Simulation summary

When Pd$_4$Ag$_3$Ga (1 0 0) (space group I4/mmm, no. 139) (d$_{slab}$ = 10.4 Å) is calculated with HSEsol (remark: doubtful: it includes the strain energy of another functional's geometry), the surface energy σ is 1.3 J/m². When Cr$_2$FeAl (1 1 0) (space group F$\bar{4}$3m, no. 216) (d$_{slab}$ = 6.0 Å) is calculated with SevenNet-0 (machine-learned potential), the surface energy σ is 2.3 J/m². We ran PET-MAD-S 1.6 (machine-learned potential) on YAgAl (10$\bar{1}$0) (space group P$\bar{6}$2m, no. 189) (d$_{slab}$ = 12.4 Å) and found that its surface energy σ is 1.4 J/m². We ran BEEF-vdW on NaGaO$_2$ (0 1 0) (space group Pna2$_1$, no. 33) (d$_{slab}$ = 7.2 Å) (remark: doubtful: it includes the strain energy of another functional's geometry) and found that its surface energy σ is 1.1 J/m². We ran HSE06 on InGeI$_3$ (1 1 0) (space group Cmcm, no. 63) (d$_{slab}$ = 8.3 Å) and found that its surface energy σ is 0.1 J/m². We ran PET-OMat-S (machine-learned potential) on Ni$_3$Fe (1 0 0) (space group P4/nmm, no. 129) (d$_{slab}$ = 3.7 Å) and found that its surface energy σ is 2.4 J/m². When the (010) surface of HfZrCoSi2 (space group C2/m) (5.8 Å film) is calculated with BEEF-vdW (remark: doubtful: it includes the strain energy of another functional's geometry), the surface energy σ is 2.6 J/m². We ran GGA-PBEsol on La$_3$N$_2$S (11$\bar{2}$0) (space group P$\bar{3}$m1, no. 164) (d$_{slab}$ = 7.6 Å) and found that its surface energy σ is 1.1 J/m². When ordered PbS$_{0.8}$Se$_{0.2}$ (1 1 0) (space group I4/m, no. 87) (d$_{slab}$ = 13.3 Å) is calculated with PET-MAD-S 1.6 (machine-learned potential), the surface energy σ is 0.3 J/m². When PbSn$_4$S$_5$ (1 0 0) (space group I4, no. 79) (d$_{slab}$ = 13.7 Å) is calculated with GGA-PBEsol, the surface energy σ is 0.3 J/m². When Bf-TiB (1 0 0) (d$_{slab}$ = 6.5 Å) is calculated with r²SCAN, the surface energy σ is 3.4 J/m². When Cr$_2$Mn (0001) (space group P$\bar{3}$m1, no. 164) (d$_{slab}$ = 12.2 Å) is calculated with HSE06 (remark: doubtful: it includes the strain energy of another functional's geometry), the surface energy σ is 3.5 J/m².